Computed values

## gaseous Ir(hfac)(cod), name: (1,5-cyclooctadiene)(hexafluoroacetylacetonato)iridium
ωB97M-V//ωB97X-D3(BJ) results
Ir 5d share of the orbital emptied by vertical ionization: 83 %
Ir 6s share of the orbital emptied by vertical ionization: 8 %
root-mean-square radius of the orbital emptied by vertical ionization: 1.3 Å

## gaseous IrH(PF3), name: hydrido(trifluorophosphine)iridium
ωB97M-V//ωB97X-D3(BJ) results
Ir 5d share of the orbital emptied by vertical ionization: 76 %
Ir 6s share of the orbital emptied by vertical ionization: 20 %
root-mean-square radius of the orbital emptied by vertical ionization: 1.3 Å

## gaseous Ir(Me-amd)2, name: bis(N,N'-dimethylacetamidinato)iridium
ωB97M-V//ωB97X-D3(BJ) results
Ir 5d share of the orbital emptied by vertical ionization: 83 %
C 2p share of the orbital emptied by vertical ionization: 13 %
root-mean-square radius of the orbital emptied by vertical ionization: 1.6 Å

## gaseous IrMeCl3, name: trichloro(methyl)iridium
ωB97M-V//ωB97X-D3(BJ) results
Ir 5d share of the orbital emptied by vertical ionization: 58 %
Cl 3p share of the orbital emptied by vertical ionization: 39 %
root-mean-square radius of the orbital emptied by vertical ionization: 1.8 Å

## gaseous Ir(OH)3, name: trihydroxoiridium
ωB97M-V//ωB97X-D3(BJ) results
Ir 5d share of the orbital emptied by vertical ionization: 70 %
Ir 6s share of the orbital emptied by vertical ionization: 25 %
O 2p share of the orbital emptied by vertical ionization: 4 %
root-mean-square radius of the orbital emptied by vertical ionization: 1.3 Å

## gaseous IrF2, name: iridium difluoride
ωB97M-V//ωB97X-D3(BJ) results
Ir 5d share of the orbital emptied by vertical ionization: 100 %
root-mean-square radius of the orbital emptied by vertical ionization: 1.0 Å

## gaseous IrH2, name: iridium dihydride
ωB97M-V//ωB97X-D3(BJ) results
Ir 5d share of the orbital emptied by vertical ionization: 100 %
root-mean-square radius of the orbital emptied by vertical ionization: 1.1 Å

## gaseous IrO, name: iridium monoxide
ωB97M-V//ωB97X-D3(BJ) results
remark: a ground state's spin is unsure
Ir 5d share of the orbital emptied by vertical ionization: 100 %
root-mean-square radius of the orbital emptied by vertical ionization: 1.0 Å

## gaseous Ir(acac)(C4H6), name: (acetylacetonato)(butadiene)iridium
ωB97M-V//ωB97X-D3(BJ) results
Ir 5d share of the orbital emptied by vertical ionization: 85 %
Ir 6s share of the orbital emptied by vertical ionization: 9 %
root-mean-square radius of the orbital emptied by vertical ionization: 1.2 Å

## gaseous IrMe2, name: dimethyliridium
ωB97M-V//ωB97X-D3(BJ) results
Ir 5d share of the orbital emptied by vertical ionization: 97 %
root-mean-square radius of the orbital emptied by vertical ionization: 1.1 Å

## gaseous IrF4, name: iridium tetrafluoride
ωB97M-V//ωB97X-D3(BJ) results
Ir 5d share of the orbital emptied by vertical ionization: 73 %
Ir 6s share of the orbital emptied by vertical ionization: 20 %
F 2p share of the orbital emptied by vertical ionization: 6 %
root-mean-square radius of the orbital emptied by vertical ionization: 1.2 Å

## gaseous IrCp(PH3), name: (cyclopentadienyl)(phosphine)iridium
ωB97M-V//ωB97X-D3(BJ) results
Ir 5d share of the orbital emptied by vertical ionization: 36 %
C 2p share of the orbital emptied by vertical ionization: 30 %
Ir 6s share of the orbital emptied by vertical ionization: 22 %
share of the orbital emptied by vertical ionization that lies outside the free atoms' occupied shells: 5 %
root-mean-square radius of the orbital emptied by vertical ionization: 1.9 Å